Computed values

[transition-state theory on optB88-vdW//r²SCAN+rVV10] amorphous SiO2 with 4.1 Si-CH3 groups/nm², reaction Ru(PhEt)(Et-chd) → Ru(PhEt)* + Et-chd (Ru(PhEt)(Et-chd) = (1-ethyl-1,4-cyclohexadiene)(ethylbenzene)ruthenium), 1.45 nm² supercell, gas pressure 10 Pa (remark: r2SCAN+rVV10 missed its lab check on sticking probabilities; a lower path may exist; an upper limit; from a constrained structure, not a true saddle; may include the release of crowding strain; one patch of a glass that a learned potential made; the slab may have a lower form; with estimated vibrations): log10 of the net rate per site in s⁻¹, ignoring competing reactions (150 °C) = -26.9, log10 of the net rate per site in s⁻¹, ignoring competing reactions (250 °C) = -22.5, log10 of the net rate per site in s⁻¹, ignoring competing reactions (350 °C) = -19.5, log10 of the net rate per site in s⁻¹, ignoring competing reactions (450 °C) = -17.3
[r²SCAN+rVV10] aminated monoclinic HfO2(001) surface with 3.8 NH2 and 3.8 OH groups per nm² (all in bridging sites), reaction Mo(CO)6 → MoC6O6* (in which its C bonds to the surface's O), 1.06 nm² of surface per supercell (remark: not checked against measurements; the slab has a lower form): reaction energy (from the separated reactants to the adsorbed products) = -0.37 eV
[rev-vdW-DF2//r²SCAN+rVV10] bare TiN(100), reaction W(CO)6 → W(CO)5* + CO* at a full inhibitor layer of aniline (bound by aniline → C6H6N* + ½ H2; 4.5 per nm²), 1.78 nm² cell (remark: not checked against measurements): reaction energy (from the separated reactants to the adsorbed products) = 1.15 eV
[rev-vdW-DF2//r²SCAN+rVV10] Si(100)-(2×1) surface with one NH2 and one H per dimer and all NH2 groups aligned on one side of the row, reaction Si-H* + MoOCl4 → Si-Cl* + MoHOCl3, 1.18 nm² of surface per supercell (remark: not checked against measurements): reaction energy (from the separated reactants to the adsorbed products) = -0.87 eV, reaction energy (from the separated reactants to the separated products) = -0.33 eV, desorption energy of the gaseous product = 0.54 eV
[r²SCAN+rVV10] bare Ru(0001), reaction [C4H9S]* + TiI4 → I* + [C4H9S]TiI3 at a full inhibitor layer of butanethiol (bound by BuSH → C4H9S* + ½ H2; 5.7 per nm²), 1.57 nm² cell (remark: not checked against measurements; a higher saddle may lie on the way; an inhibitor lifts off the surface, over an unknown barrier; includes a rearrangement of the surface; the top may be a constrained point on the way into the layer): transition-state energy (relative to the separated reactants) = 1.69 eV
[transition-state theory on r²SCAN+rVV10] bare Cu(111), reaction Ru(EtCp)2 → C14H17Ru* + H* (by C-H scission; Ru(EtCp)2 = bis(ethylcyclopentadienyl)ruthenium) at a full inhibitor layer of butylsilane (bound by SiH3(nBu) → SiC4H11* + ½ H2; 6.1 per nm²), less one molecule per cell,, 1.48 nm² cell, gas at 10 Pa (remark: not checked against measurements; a product has no bond to the surface, and might desorb; an unconfirmed saddle; assumes that the H is carried off; with estimated vibrations): log10 of the net rate per site in s⁻¹, ignoring competing reactions (150 °C) = -22.1, log10 of the net rate per site in s⁻¹, ignoring competing reactions (250 °C) = -18.0, log10 of the net rate per site in s⁻¹, ignoring competing reactions (350 °C) = -15.2
[transition-state theory on rev-vdW-DF2//r²SCAN+rVV10] clean (110) surface of tungsten, reaction Hf(NMe2)4 → C8H23HfN4* + H* (by C-H scission; Hf(NMe2)4 = tetrakis(dimethylamido)hafnium) at a full inhibitor layer of acetone (bound by acetone → C3H5O* + ½ H2; 4.7 per nm²), less one molecule per cell,, 1.48 nm² supercell, gas pressure 10 Pa (remark: not checked against measurements; with estimated vibrations): Arrhenius activation energy of the reaction from the adsorbed state (250 °C) = 0.60 eV, log10 of the rate constant of the reaction from the adsorbed state in s⁻¹ (250 °C) = 2.7, log10 of the reverse rate constant in s⁻¹ (250 °C) = 7.5, log10 of the reaction probability per collision (250 °C) = -9.9
[transition-state theory on HSE06-D3(BJ)//r²SCAN+rVV10] amorphous MoO3, OH coverage 4.1 nm⁻² (native MoOx model), reaction Ru(tmm)(CO)3 → Ru(tmm)(CO)2* + CO (Ru(tmm)(CO)3 = tricarbonyl(trimethylenemethane)ruthenium) at a full inhibitor layer of acetic acid (bound by AcOH + OH* → C2H3O2* + H2O; 4.1 per nm²), 1.46 nm² supercell, gas pressure 10 Pa (remark: not checked against measurements; a structure isn't fully relaxed; from a constrained structure, not a true saddle; one patch of a glass that a learned potential made; the reference layer relaxed to a lower form; with estimated vibrations): log10 of the rate constant of the reaction from the adsorbed state in s⁻¹ (250 °C) = -2.2, log10 of the reverse rate constant in s⁻¹ (250 °C) = 7.4